the gas-phase reaction ZrF4(PH3) → ZrF4 + PH3 was studied in PBE0-D3(BJ) (remark: not checked against measurements), where its bond-breaking enthalpy at 298 K equals 37.4 kJ/mol and its entropy change of the reaction at 298 K and 1 bar equals 122 J/(mol K).
Within rev-vdW-DF2, CHCCCH on the (110) surface of molybdenum is found to have an adsorption-induced change in zero-point energy of 0.01 eV, a Bader charge on the adsorbate (net) of -1.98 e, an adsorption-induced work function change at a coverage of one adsorbate per 1.12 nm² of -0.28 eV and a largest harmonic frequency of the adsorbed species of 2945 cm-1.
The reaction O-H* + Mo(MeCp)(CO)2(NO) → O-Mo(CO)2(NO)* + MeCpH (Mo(MeCp)(CO)2(NO) = dicarbonyl(methylcyclopentadienyl)(nitrosyl)molybdenum) on β-phase Si3N4(0001) covered by 6.0 OH and 6.0 NH per nm² (1.50 nm² cell) was studied in rev-vdW-DF2//r2SCAN+rVV10 (remark: r2SCAN+rVV10 missed its lab check on barriers; a higher saddle may lie on the way; an unconfirmed saddle; the slab has a lower form), where its activation barrier from the adsorbed state equals 1.57 eV and its energy of the transition state with respect to the separated reactants equals 0.92 eV.
the SnCl2(OH)⁺ + OH + 2e⁻ channel in electron ionization of gas-phase SnCl2(OH)2 was studied in r2SCAN-D4//ωB97X-D3(BJ) (remark: not checked against measurements), where its thermochemical onset at 0 K equals 12.06 eV.
acetylacetone (enol) adsorbed on Si(111), with one Cl on each top Si atom (coverage 0.87 per nm², intact) was studied in HSE06-D3//r2SCAN+rVV10 (remark: not checked against measurements), where its adsorption energy, negative when adsorption is favourable equals -0.42 eV.
Within r2SCAN meta-GGA, an O_i center in bixbyite In2O3 [Ia-3] (charge +2) (remark: such values missed their lab check) is found to have an O 1s XPS binding energy shift from the pristine host (initial-state approximation, one atom 3.1 Å away from the defect center) of 0.85 eV, an O 1s XPS binding energy shift from the pristine host (initial-state approximation, one atom 3.4 Å away from the defect center) of 0.70 eV, an O 1s XPS binding energy shift from the pristine host (initial-state approximation, one atom 3.5 Å away from the defect center) of 0.80 eV, an O 1s XPS binding energy shift from the pristine host (initial-state approximation, one atom 3.6 Å away from the defect center) of 0.91 eV and an O 1s XPS binding energy shift from the pristine host (initial-state approximation, one atom 4.1 Å away from the defect center) of 1.07 eV.
the gas-phase formation of WO(SiH3)Cl3 and HCl from WOCl4 and SiH4 by silylation was studied in CCSD(T)//ωB97X-D3(BJ) (ωB97X-V for some structures) (remark: not checked against measurements; its basis overbinds saddles with such heavy atoms, so the barrier is probably too low), where its 298 K activation enthalpy for the singlet channel measured from the separated-reactant asymptote equals 129.5 kJ/mol.
an isolated Ne⁰–Cu⁰ atom pair (lowest electronic state found, head-on collision, by centre-of-mass energy) was studied in scalar-relativistic MP2 (remark: not checked against measurements), where its distance of closest approach at 3000 eV equals 0.2701 Å.
Cl segregated to the coincidence interface between Rh(111) and TiN(001) (one solute atom per 1.00 nm², matched at 16:11 surface cells, rotated by 4.3°, TiN strained by 2.4% and -0.8%) was studied in r2SCAN meta-GGA (remark: this method missed its lab check; an idealized interface, with no sites tried inside the TiN; the host has moments that may be an artifact), where its solute-induced change in the work of separation per solute atom in the Rice-Wang model, solute on the TiN side after fracture (negative = embrittling) equals -3.65 eV and its change in interfacial work of separation ΔW_sep per area, solute on the TiN side after fracture equals -0.58 J m-2.
Within harmonic transition-state theory on r2SCAN+rVV10//rev-vdW-DF2, CH3C(O)N* dissociation to CH3CO* + N* at the (0001) surface of cobalt (remark: the same calculation in rev-vdW-DF2 missed its lab check on barriers) is found to have a log₁₀ of the forward rate constant k_f (s⁻¹) at 200 °C of -1.0, a log₁₀ of the forward rate constant k_f (s⁻¹) at 300 °C of 1.3, a log₁₀ of the forward rate constant k_f (s⁻¹) at 400 °C of 2.9 and a base-10 logarithm of the per-site reverse rate constant in s⁻¹ at 300 °C and unit coverages of 8.0.
Within vdW-DF2, ZnEt2 adsorbed on bare RuAl(110) (coverage 1.00 per nm², reacted: split into ZnC2H5 (on Ru) and C2H5 (on Ru), 1 Zn-C bond opened) (remark: the same calculation in r2SCAN+rVV10 missed its lab check; other products may be lower) is found to have an E_ads for reactive adsorption from the gas phase (negative if exothermic) of -1.33 eV.
Within one-shot HSE06 on r2SCAN+rVV10 orbitals and geometries, a freestanding (-101)-oriented monoclinic ZrO2 (P21/c) thin film with a thickness of 8 cation layers (with 1 × (O replaced by 2 Cl) on each face per 35 Å² cell) (remark: not checked against measurements) is found to have a γ_surf (mean of both faces, relative to the crystal and free HCl and H2O at 0 K) of 0.38 J m-2, a total energy referenced to the monoclinic (P21/c) bulk crystal and isolated HCl and H2O at T = 0 K of 103.9 meV per cation, a total-energy change per oxygen atom of the bare film replaced by 2 Cl, with uptake of HCl and release of H2O (exothermic if negative) of -2.188 eV and an ionisation energy change ΔIE from the bare film (bulk band-edge reference, two-face average) of 2.32 eV.
Within ωB97M-V//r2SCAN+rVV10, GeH4 on trimethylsilylated α-cristobalite SiO2(101) (2.4 OSiMe3 and 2.4 OH per nm²) (coverage 0.61 per nm², intact) (remark: not checked against measurements; one of several forms of this termination) is found to have an adsorption energy, negative when adsorption is favourable of -0.34 eV.
An In atom (neighbours O at 2.09, 2.11, 2.12, 2.13 and 2.15 Å; nearest metal Ga at 2.93 Å; 2.5 Å from the defect) at an O vacancy (charge +1; the missing O was bonded to 1 In, 1 Ga and 2 Zn; nearest metals Ga at 1.9 Å, Zn at 2.0 Å, In at 2.5 Å, Zn at 2.6 Å and Zn at 3.3 Å) in glassy InGaZnO4 was studied in LAK on r2SCAN geometries (remark: a learned potential made the glass; it may ionize in a larger cell; this form is never the stable one in HSE06), where its integrated s spin density within the atom's PAW sphere equals 0.006 electrons, its l = 1 projected spin population in the atom's PAW augmentation sphere equals 0.002 electrons and its d contribution to the atomic spin moment inside the PAW sphere equals 0.003 electrons.
Ru(chd)(CO)3 adsorbed on Ru(0001) precovered with 3.8 NH per nm² (1.59 nm² cell, chd: 1,3-cyclohexadiene) was studied in rev-vdW-DF2, where its nearest-neighbour distance from adsorbate Ru to surface Ru equals 2.66 Å, its shortest C–Ru bond length between adsorbate and surface equals 2.03 Å, its shortest O–Ru bond length between adsorbate and surface equals 2.21 Å, its longest intra-adsorbate Ru-C bond length equals 2.29 Å, its longest intra-adsorbate C-C bond length equals 1.54 Å and its d(C–O) in the adsorbate equals 1.25 Å.
Within one-shot HSE06 on r2SCAN+rVV10 orbitals and geometries, an unsupported (010) thin film of polar orthorhombic HfO2 (space group Pmn21) with a thickness of 5 metal-atom layers (indexed on a 3.4 × 5.1 × 3.8 Å cell, bare) (remark: not checked against measurements; the k-mesh can miss a band edge) is found to have an E_vac − E_VBM at the surface with the higher E_vac of 8.46 eV, a depth of the valence band maximum below the lower of the two surface vacuum levels of 7.81 eV, an electron affinity (EA) at the higher-vacuum-level face of 3.31 eV, an electron affinity E_ea of the termination with the lower vacuum energy of 2.65 eV and a computed band gap E_g (counting any surface states) of 5.16 eV.
the gas-phase dissociative ionization e⁻ + CuCp(NH3) → Cu(NH3)⁺ + Cp + 2 e⁻ was studied in PBE0-D3(BJ)//ωB97X-D3(BJ) (remark: not checked against measurements), where its thermochemical onset at 0 K equals 8.95 eV.
Within LAK on r2SCAN geometries, an O atom (bonded to 3 Ga; 3.30 Å from the defect) at an O vacancy (charge 0; the missing O was bonded to 3 Ga; nearest metals Ga at 1.2 Å, Ga at 1.9 Å, Ga at 2.5 Å, Ga at 3.3 Å and Ga at 3.4 Å) in glassy Ga2O3 (remark: such values missed their lab check; a learned potential made the glass; includes a lasting rearrangement of the glass) is found to have a nuclear quadrupole coupling constant C_Q of ¹⁷O of 5.17 MHz.
Within HSE06 on r2SCAN+rVV10 geometries, wurtzite ZnO doped with 33.3% Mg on the cation sites ((0001) film at -2% biaxial strain, one quasi-random Zn32Mg16O48 cell) (remark: this method missed its lab check) is found to have a computed band gap E_g (counting any defect levels) of 3.32 eV.
Within r2SCAN meta-GGA, the intrinsic stacking fault on (111) in Rh [Fm-3m] (under 2% compressive biaxial strain in the plane) (remark: rough) is found to have an expansion normal to the fault plane of 0.02 Å.
Within LAK + Boltzmann transport with a constant mean free path, CaCu5-type YCu5 [P6/mmm] (r2SCAN structure) (remark: not checked against measurements) is found to have a transverse orbital magnetoresistance Δρ/ρ at Bλ = 100 T nm (averaged over three axes) of 3.1 %, a transverse orbital magnetoresistance Δρ/ρ at Bλ = 1000 T nm (averaged over three axes) of 55 %, a longitudinal orbital MR ratio [ρ(B) − ρ(0)]/ρ(0) at Bℓ = 100 T nm, three-axis mean of 1.4 % and a longitudinal orbital MR ratio [ρ(B) − ρ(0)]/ρ(0) at Bℓ = 1000 T nm, three-axis mean of 20 %.
The etch step (*Ge)2(*SiH)GeF + HF(g) → (*Ge)2GeF2 + *SiH2 (HF breaking the Ge-Si dimer bond) on Si0.5Ge0.5(100)-(2×1), with one H on each dimer atom (1.22 nm² cell) was studied in transition-state theory on rev-vdW-DF2//r2SCAN+rVV10 (remark: r2SCAN+rVV10 missed its lab check on barriers; one random arrangement of the alloy), where its common logarithm of the reaction frequency per free site in s⁻¹ at 25 °C, gas supplied at 1 Torr equals -12.9, its common logarithm of the reaction frequency per free site in s⁻¹ at 250 °C, gas supplied at 1 Torr equals -6.0, its common logarithm of the reaction frequency per free site in s⁻¹ at 600 °C, gas supplied at 1 Torr equals -2.2, its log10 k (k in s⁻¹) at 25 °C, starting from the adsorbed state equals -9.7, its log10 k (k in s⁻¹) at 250 °C, starting from the adsorbed state equals -0.1 and its log10 k (k in s⁻¹) at 600 °C, starting from the adsorbed state equals 5.1.
Within ωB97M-V/SMD//B3LYP-D4 with 12 explicit outer waters, aqueous [SnF2(OH)]⁻ (trigonal pyramidal, singlet) is found to have a total outer-water charge (IAO) of -0.32 e.
Within ωB97M-V/SMD//B3LYP-D4, the first transition state in the aqueous cleavage of the Hf-O bond of Hf(OH)3-OZr(OH)3 (a cluster model of doped or mixed HfO2) by HCl (3 further explicit waters, etchant at 1 mol/L, its parts already together, a path on which the metal first binds the new group; at this point: Hf-Cl forms) is found to have a Wiberg bond order between the central Hf and the leaving O of 0.56, a central Hf atomic charge (IAO) of 1.79 e, a partial charge on the leaving oxygen from intrinsic atomic orbital analysis of -0.81 e and a forming-bond Hf–Cl Wiberg index of 0.11.